{"compound": "Li4RaSb2", "space_group": "R-3m, rhombohedral", "method": "HSE06", "lattice parameter a [angstrom]": 4.789, "lattice constant c [angstrom]": 26.90, "mass density [g/cm3]": 4.637, "mean distance to the closest neighbouring atom [angstrom]": 2.924}
{"compound": "HfSe2Cl2", "space_group": "P-1, triclinic", "method": "PET-OMAD-S+D3(BJ) (machine-learned potential)", "volume per atom [Å³/atom]": 22.9}
{"compound": "Zr2SnSe6", "space_group": "P-3m1, trigonal", "method": "PBE0", "calculated bandgap [eV]": 1.61}
{"compound": "NbVF6", "space_group": "I4/mmm, tetragonal", "system": "biaxial ε∥ = +1.5%, (001) plane", "method": "r2SCAN", "volume per atom [Å³/atom]": 16.7}
{"compound": "ordered Hf0.75Ti0.25C", "space_group": "Pm-3m, cubic", "method": "r2SCAN", "mass density [g/cm3]": 10.95, "mean distance to the closest neighbouring atom [angstrom]": 2.288, "lattice parameter a [angstrom]": 4.575, "average distance from the Ti site to its 6 nearest neighbors [angstrom]": 2.288}
{"compound": "Ba4SSe3", "space_group": "R-3m", "method": "PET-MAD-S 1.6 (machine-learned potential)", "Voigt–Reuss–Hill shear modulus [GPa]": 24.85, "Hill-averaged Young's modulus [GPa]": 61.97, "elastic constant C11 [GPa]": 72.55, "elastic constant C12 [GPa]": 22.00, "elastic constant C13 [GPa]": 28.16, "elastic constant C33 [GPa]": 65.35}
{"compound": "alpha-PbO2-type GeO2", "space_group": "Pbcn, orthorhombic", "system": "[010], [100] shear strain component = +1.5%", "method": "r2SCAN", "energy relative to the unstrained structure [meV atom⁻¹]": 1.141, "shearing stress (τ) [GPa]": 2.667}
{"compound": "HfIr2In", "space_group": "I4/mmm, tetragonal", "method": "PET-OMAD-S (machine-learned potential)", "bulk modulus [GPa]": 211}
{"compound": "Ga4NP3", "space_group": "P-4m2, tetragonal", "method": "HSE06", "calculated Eg (direct) [eV]": 1.372}
{"compound": "LaAg4In", "space_group": "F-43m", "method": "HSE06", "lowest optical phonon frequency at Γ (imaginary shown as negative) [cm⁻¹]": 50.94}
{"compound": "HfZr2MoN4", "space_group": "Pmmm, orthorhombic", "method": "r2SCAN", "remark": "doubtful: it includes the strain energy of another functional's geometry", "E_f [eV atom⁻¹]": -1.56}
{"compound": "V4IrAu", "space_group": "P4/mmm, tetragonal", "method": "WC", "electronic DOS in a window of about ±0.2 eV centered on the Fermi energy [states/eV per atom]": 1.554}
{"compound": "Lu2AgSn", "space_group": "Fm-3m, cubic", "system": "using the Y2AgSn cell parameters", "method": "HSEsol", "electronic DOS in a window of about ±0.2 eV centered on the Fermi energy [states/eV per atom]": 0.683, "average electron speed at the Fermi level [10⁵ m/s]": 5.012}
{"compound": "Ta3Ru", "space_group": "Pm-3n, cubic", "method": "vdW-DF-cx", "calculated bandgap [eV]": 0.00}
{"compound": "Rb3Cl2Br", "space_group": "P-3m1, trigonal", "method": "SevenNet-0+D3(BJ) (machine-learned potential)", "bulk modulus [GPa]": 14}
{"compound": "CaPdNiP2", "space_group": "I-4m2, tetragonal", "system": "uniaxial [001] strain of +2.4%", "method": "mTASK", "calculated bandgap [eV]": 0.00}
{"compound": "Ca3AlO", "space_group": "Pm-3m", "system": "-0.5% uniaxial strain along [110]", "method": "SOGGA", "remark": "doubtful: the k-mesh, or the interpolation on it, may be too coarse", "volume per atom [Å³/atom]": 21.9}
{"compound": "SrTiF6", "space_group": "R-3m", "system": "-2.25% biaxial strain in the (0001) plane", "method": "r2SCAN", "lattice parameter a [angstrom]": 6.996, "lattice constant c [angstrom]": 7.072, "mass density [g/cm3]": 4.146, "mean distance to the closest neighbouring atom [angstrom]": 1.950, "minimum first-shell distance around Ti [angstrom]": 1.861, "largest Ti–ligand distance in the first coordination shell [angstrom]": 1.861}
{"compound": "TiInSeS", "space_group": "R3m, rhombohedral", "method": "vdW-DF", "remark": "doubtful: it includes the strain energy of another functional's geometry", "E_f [eV atom⁻¹]": -1.04}
{"compound": "ordered Cd0.25Hg0.5Zn0.25Te", "space_group": "P-4m2, tetragonal", "system": "(110) biaxial strain, ε∥ = +2%, ε⊥ = 0", "method": "PET-OMat-S (machine-learned potential)", "energy relative to the unstrained structure [meV atom⁻¹]": 6.142, "⟨σ∥⟩ (tension positive) [GPa]": 1.370}
{"compound": "Cs2NaIrCl6", "space_group": "Fm-3m", "system": "+0.8% uniaxial strain along [110]", "method": "r²SCAN+D3(BJ)", "energy relative to the unstrained structure [meV atom⁻¹]": 0.202, "σ (uniaxial, tension positive) [GPa]": 0.298}
{"compound": "Cu2Al3", "space_group": "I4/mmm, tetragonal", "method": "r²SCAN+SOC", "electronic DOS in a window of about ±0.2 eV centered on the Fermi energy [states/eV per atom]": 0.328}
{"compound": "ReSSe", "space_group": "P-3m1, trigonal", "method": "r²SCAN+rVV10", "remark": "without LO-TO splitting", "highest phonon wavenumber at q = 0 (without LO–TO splitting) [cm⁻¹]": 374}
{"compound": "Y4Ga2N", "space_group": "I4/mmm", "method": "rVV10", "electronic DOS in a window of about ±0.2 eV centered on the Fermi energy [states/eV per atom]": 0.506}